DFT results

| crystal | symmetry | system | theory | remark | surface energy per unit area [J/m2] |
|---|---|---|---|---|---|
| Sr3MoO6 | R-3 | (21-34) surface | DFT-r2SCAN | - | 0.77 |
| PaO4B | No. 51 | (001) face | r2SCAN+rVV10 | - | 1.08 |
| CoMn3As3 | No. 62 | (011) face | DFT-r2SCAN | - | 0.74 |
| ruthenia | No. 62 | (102) face | r2SCAN+rVV10 | - | 1.28 |
| SbTe2 | No. 164 | (10-10) face | r2SCAN+D4 | - | 0.20 |
| Ag13Zn2 | P-1 | (12-3) surface | DFT-r2SCAN | perhaps lowered by a distortion | 0.97 |
| Zn3Pt3IrLi | No. 166 | (11-23) face | DFT-r2SCAN | - | 1.87 |
| BiSc3S6 | Ia-3 | (110) surface | DFT-r2SCAN | - | 0.56 |
| Ti2AlLiO6 | No. 146 | (2-1-16) face | DFT-r2SCAN | may be polar | 1.49 |
| Be2Cu2Ni | No. 123 | (001) face | DFT-r2SCAN | - | 1.79 |
| Al2Mg13O16 | No. 12 | (10-1) face | DFT-r2SCAN | - | 1.01 |
| Hf8C4N3 | No. 12 | (001) face | r2SCAN+rVV10 | - | 2.15 |
| TaB | Pnma | (111) surface | DFT-r2SCAN | - | 3.50 |
| Al5Ir5Os5Ti2ZrHf2 | No. 119 | (116) face | DFT-r2SCAN | - | 2.88 |
| Al2Ga2C | No. 166 | (01-15) face | DFT-r2SCAN | - | 0.91 |
| Pt2Ta8C7 | No. 164 | (0001) face | DFT-PBEsol | - | 1.46 |